amorphous InGaZnO4 of low density (5.53 g/cm³), Ga atom (bonded to 4 O at 1.84 to 1.89 Å), defect-free, quenched sample 4 by HSE06 on r2SCAN geometries (remark: such values missed their lab check; a learned potential made the glass) => quadrupole interaction constant C_Q of the ⁷¹Ga nucleus 15.1 MHz
hydrogen-terminated Ge(001)-2×1 surface, reaction H* + H* → H2(g) (recombinative desorption) at the two atoms of one dimer (Ge-H and Si-H), in-plane supercell area 2.56 nm² by transition-state theory on HSE06-D3(BJ)//r2SCAN+rVV10 with a ωB97M-V cluster correction (remark: r2SCAN+rVV10 missed its lab check on barriers; a higher saddle may lie on the way; other bonds change too; the surface rearranged as it relaxed) => log10 of k in 1/s for the activated step at a temperature of 300 °C -7.4, log10 of k in 1/s for the activated step at a temperature of 400 °C -4.3, log10 of k in 1/s for the activated step at a temperature of 500 °C -2.0
low-cristobalite SiO2(101) carrying 4.9 single silanol (≡Si–OH) sites per nm², etch step (*O)3ZrF + HF(g) + H2O(g) → (*O)2ZrF2···*OH + H2O(g) (HF adding across the Zr-O back bond, with H2O as the proton's relay; Zr in place of the reacting Si atom), A_cell = 1.63 nm² by RPBE//r2SCAN+rVV10 (remark: not checked against measurements; a better way to the gas may need less) => desorption energy of the gas-phase product 0.48 eV
monoclinic hafnium oxide in P2_1/c, No. 14, Sn-for-Hf substitution, defect charge -2, conc. 1E20 cm-3, w/o free-carrier scattering, directional avg. by r2SCAN + T-matrix and Boltzmann transport (remark: this method missed its lab check on dopants that give free carriers; the defect's scattering is probably a little low; the host's anharmonic force constants fit less well than usual) => κ_lat at 300 K with boundary scattering (L = 20 nm) 4.73 W/mK, κ_lat at 300 K with boundary scattering (L = 100 nm) 7.05 W/mK, κ_lat at 300 K with boundary scattering (L = 1000 nm) 9.64 W/mK
Ir-rich planar antiphase boundary with habit plane (1 1 1) and shift vector 1/2[1 -1 1] in IrAl with the CsCl structure by DFT (r2SCAN) (remark: not checked against measurements) => anti-phase boundary energy with μ_Al set to that of elemental aluminum 3.223 J/m^2
isolated P⁰–As⁰ atom pair, lowest state identified, negative values mean the arsenic end is negative by scalar-relativistic r2SCAN => dipole moment function μ(R) at R = 1.8 Å 0.35 D, dipole moment function μ(R) at R = 2 Å 0.47 D
H-covered Ru(0001) (θ = 1 ML, fcc sites), O atom (bonded to O, and to Ru of the surface; one of 2 alike) of intact adsorbed O3, adsorbate coverage of 0.99 per nm² by r2SCAN on r2SCAN+rVV10 geometries (remark: at best metastable, as a reacted form is lower; a bond of the surface opens) => O Bader charge (ground state) -0.41 e, atoms-in-molecules (AIM) charge on O with the core vacancy present and its charge counted -0.30 e, adsorbate Bader electron gain in the core-hole state (overstates charge transfer) 0.74
gas-phase reaction SbBr3 → SbBr2 + Br by PBE0-D3(BJ) => bond dissociation energy at 298 K (as an enthalpy) 269.2 kJ/mol, reaction entropy at 298 K and 1 bar 138 J/(mol K)
the reaction CH3CH(CH3)NC(CH3)NC(CH2)CH3* → CH3CH(CH3)NC(CH3)NC(CH2)CH2* + H* on Cu(111) by RPBE//rev-vdW-DF2 (remark: not checked against measurements) => surface reaction energy ΔE, each adsorbate in its own cell 0.55 eV
clean Si(111)-2×2 with adatoms, band of the scissor of BH2 bonded to Si (one mode per cell) at the reacting site after the step BH3(g) → BH2* + H* (at an adatom and the nearest rest atom (bare Si and bare Si)), 1.5 nm² per periodic cell by r2SCAN+rVV10 (remark: the product may have lower forms) => ν̃_harm 1126 cm-1, harmonic frequency with H replaced by D 860 cm-1
α-quartz germanium dioxide, F-for-O substitution, charge 0, spin 1/2, about C1 symmetry, nucleus: F with 1 Ge at 1.74 Å, part of the defect, 2.49 Å from the atom with the most spin by PBEsol on HSE06 geometries (remark: this charge is never the stable one; in a test radical the isotropic part was over 25% off the all-electron value) => Fermi contact hyperfine constant for ¹⁹F 648 MHz, ¹⁹F dipolar hyperfine coupling T (A∥ = A_iso + 2T) 105 MHz
the gas-phase dissociation InMe(NHtBu)⁺ → In(NHtBu) + CH3⁺ by ωB97M-V//ωB97X-D3(BJ) (remark: not checked against measurements) => reaction energy for dissociation at 0 K 4.73 eV
silver in Fm-3m, No. 225, kink in the [011]-oriented step on the (100) surface, calculated on vicinal (29 -5 3) with 10.4 Å wide terraces and a kink–kink distance of 11.5 Å, no reconstruction by RPBE on rescaled PBEsol geometries (remark: the same calculation in r2SCAN+rVV10 missed its lab check; not converged with the slab's thickness or the k-mesh) => energy cost of forming a single kink 91 meV, mean thermal kink spacing x_0 (independent-kink estimate, 25 °C) 5.2 nm, mean thermal kink spacing x_0 (independent-kink estimate, 200 °C) 1.6 nm, mean thermal kink spacing x_0 (independent-kink estimate, 400 °C) 0.97 nm
MgO in Fm-3m, Zr on Mg's site by hybrid DFT (HSE06) => nearest-neighbour Zr–O distance, charge state +2 2.08 angstrom, Δr(Zr) from the lattice site, q = +2 0.00 angstrom, nearest-neighbour Zr–O distance, charge state +1 2.10 angstrom, Δr(Zr) from the lattice site, q = +1 0.00 angstrom, nearest-neighbour Zr–O distance, charge state 0 2.21 angstrom, Δr(Zr) from the lattice site, q = 0 0.00 angstrom
gas-phase dissociative electron attachment e⁻ + WF5(OSiMe3) → WF5⁻ + OSiMe3 by ωB97M-V//ωB97X-D3(BJ) (remark: not checked against measurements) => 0 K thermochemical limit for the reaction 2.21 eV
gaseous Se(SiH3), name: (silyl)selenium by ωB97M-V without VV10//ωB97X-D3(BJ) (remark: not checked against measurements) => electronic contribution to the mean static polarizability 8.43 Å^3
gas-phase dissociative electron attachment e⁻ + Nb(OMe) → Nb + OCH3⁻ by CCSD(T)//ωB97X-D3(BJ) (remark: not checked against measurements) => 0 K thermochemical limit for the reaction 2.78 eV
H2* + Cl* → HCl* + H* on Mo(110) predosed to 8.9 Cl per nm², slab cell with a surface area of 1.12 nm² by r2SCAN+rVV10//rev-vdW-DF2 (remark: not checked against measurements; the layer rearranges into a higher form than its reference, and a lower one may exist) => surface reaction energy ΔE, each adsorbate in its own cell 0.35 eV
4H-SiC in P63mc, P on Si's site next to a vacancy of C, 4H polytype, charge +1, on the C site with 4 Si at 1.88 to 1.90 Å and the Si site with 4 C at 1.89 to 1.90 Å, atom: Si with 3 C at 1.86 to 1.88 Å, 1.9 Å from the defect by HSE06 ΔSCF on r2SCAN geometries (remark: such values missed their lab check; the frozen core may make Si's shifts 10 to 20% too large) => Si 2p binding energy shift with respect to the corresponding site in the pristine bulk 0.35 eV, Si 2p XPS chemical shift vs. the mean of all silicon sites in the defect-free crystal 0.33 eV
bare Cu(111) versus amorphous SiO2 with 4.1 OH per nm², initial uptake of (cyclopentadienyl)trimethoxohafnium after the inhibitor (dimethylamino)trimethylsilane (100 Pa; a full layer wherever it stays), precursor at 10 Pa by transition-state theory on r2SCAN+rVV10 (no better than guessing on published processes) (remark: this method missed its lab check on sticking probabilities; first steps on ideal surfaces, not a film's selectivity; one patch of a glass that a learned potential made; the limits are for a further step that takes 1 s or no time; the slab has a lower form; this approach missed its lab check on selectivity; uptake on SiO2 is rough) => minimum log10 ratio of the uptake rate on Cu(111) to that on SiO2 at 150 °C 16.9, minimum log10 ratio of the uptake rate on Cu(111) to that on SiO2 at 250 °C 12.1, upper bound for the uptake rate on Cu(111) relative to that on SiO2, as log10, at 150 °C 18.5, upper bound for the uptake rate on Cu(111) relative to that on SiO2, as log10, at 250 °C 15.9
layered hexagonal (held flat) AlN with Lu on 33.3% of the cation sites, clamped to the wurtzite phase's (0001) plane at +3% biaxial strain, one quasi-random Al32Lu16N48 cell by r2SCAN+rVV10 (remark: not checked against measurements) => energy relative to the wz film 155.0 meV per formula unit
P substituting for Si at the coincidence interface of Si-terminated CoSi2(111) with Ru(0001), one solute atom per 0.86 nm², matched at 7:13 surface cells, rotated by 5.2°, Ru strained by 2% and 2% by RPBE (remark: not checked against measurements; an idealized interface, with no sites tried inside the Ru) => energy change on moving the solute from a substitutional site in bulk CoSi2 to the most stable segregation site -0.41 eV
Σ3 (111)[1-10] symmetric tilt grain boundary in bcc W, 0 K tensile test normal to the GB at fixed cross section, bicrystal model with 30 sites, 4.5 Å smallest width and 14 Å GB spacing, plane waves up to 450 eV, elongation relative to the clean bicrystal, tension positive by RPBE => normal stress at 18% elongation 38.9 GPa, normal stress at 21% elongation 41.2 GPa, normal stress at 22.5% elongation 41.9 GPa
reaction MgS(g) + e⁻ → Mg⁺(g) + S⁻(g) + e⁻ by r2SCAN-D4//ωB97X-D3(BJ) (remark: not checked against measurements) => 0 K thermochemical limit for the reaction 7.57 eV
hafnium in P6_3/mmc, No. 194, interstitial O, lowest-energy site, O coordinated by 6 Hf, O from H2O with H2 released by RPBE on rescaled r2SCAN geometries (remark: the same calculation in r2SCAN missed its lab check on heats of solution) => heat of solution without zero-point correction -2.62 eV, energy of dissolution (r2SCAN ZPVE included) -2.84 eV
the aqueous cleavage of the Sn-O bond of Sn(CH3)(OH)2-OSn(OH)2CH3 (a cluster model of a tin-oxo resist) by H2PO4⁻, 3 further explicit waters, etchant at 1 mol/L, a path on which the metal first binds the new group by ωB97M-V/C-PCM//B3LYP-D4 (remark: this method missed its lab check; includes the metal's uptake of water; the metal may hold too few waters; forms with a further bridge, which can be much lower, were left out) => Gibbs free energy of association of the separated reactants into the reactant complex at 25 °C -16.4 kJ/mol, ΔG for forming the first intermediate, with the bond unbroken and a new non-water ligand on the metal, from the separate reactants at 25 °C -52.5 kJ/mol, G(INT2) − G(separated reactants) at 25 °C (bond intact, new non-aqua ligand on the metal) -30.1 kJ/mol, Gibbs free energy of TS3 (Sn-O bond cleavage) relative to the separated reactants at 25 °C -12.2 kJ/mol, product-complex free energy at 25 °C, referenced to the free reactants -10.9 kJ/mol
hydrolysis of the Si–C bond of SiF3-CH3 (a low-k organosilicate cluster model) in aqueous solution, associative pathway in pure water, 2 extra explicit H2O by DLPNO-CCSD(T)/CBS//B3LYP-D4 plus ωB97M-V/SMD solvation (remark: this method missed its lab check; the change with temperature is unreliable) => log10 k (Eyring, per bond, k in s⁻¹, 80 °C, pure water) -14.3, log10 k (Eyring, per bond, k in s⁻¹, 160 °C, pure water) -11.0
bixbyite In2O3 in Ia-3, Cr on In's site, on the In site with 6 O neighbours at a mean 2.18 Å, net spin 2 μB at charge +1 and 3 μB at charge 0, in a metastable form at charge +1 by hybrid DFT (HSE06) (remark: such values missed their lab check) => Franck–Condon shift d_FC in charge state +1, from the geometry of charge state 0 0.86 eV, Huang-Rhys parameter for charge state +1, from the relaxed geometry of charge state 0 15, ħΩ (charge +1, +1/0 configuration coordinate) 52 meV, Franck–Condon shift d_FC in charge state 0, from the geometry of charge state +1 0.93 eV, Huang-Rhys parameter for charge state 0, from the relaxed geometry of charge state +1 17, ħΩ (charge 0, +1/0 configuration coordinate) 49 meV
tungsten mononitride in Pm-3m, No. 221, interstitial Ni (Ni_i) diffusion by RPBE on r2SCAN geometries (remark: not checked against measurements; a lower path may be missing) => barrier to long-range 3D migration 5.20 eV, E_sol of Ni at the highest saddle point (μ_Ni = E_bulk) 7.00 eV
amorphous Si4O5N2, reaction Si-N + H2O → Si-OH + H-N of one molecule with one Si-N bond, at one 1.84 Å bond picked for a low transition state and for a low product, with the attacked Si bonded to 3 O and 1 N, and the leaving N to 3 Si at angles of 110° and 142° to the bond, in the product by r2SCAN+rVV10 (remark: a learned potential made the glass) => net atomic charge on the attacked Si (Bader) 3.25 e, Bader charge on the leaving N atom -2.06 e, Bader charge of the molecule-derived O -1.48 e, Bader charge of the transferred hydrogen 0.52 e
c-boron arsenide, As-on-B antisite defect, charge +2, atom: B with 4 As at 2.05 to 2.07 Å, 3.4 Å from the defect by r2SCAN ΔSCF (remark: such values missed their lab check, which had only other elements) => B 1s core-electron binding energy shift (ΔCEBE) relative to the pristine lattice 0.86 eV, initial-state contribution to the B 1s core-level shift relative to the perfect crystal 0.88 eV, screening contribution to the B 1s binding-energy shift with respect to the pristine crystal -0.02 eV
vacuum-separated Hf0.5Zr0.5O2 (-111) slab containing 3 cation layers and constructed from the monoclinic structure (space group P21/c), Hf/Zr alternating plane by plane, after adsorption of 4 H2O per side per 44 Å² cell by PBEsol on r2SCAN+rVV10 geometries (remark: the same calculation in r2SCAN+rVV10 missed its lab check) => surface energy γ (mean of both faces, relative to the crystal and free H2O at 0 K) -0.51 J/m^2, energy of adsorption on the initially bare film, per H2O (negative when energetically favoured) -1.126 eV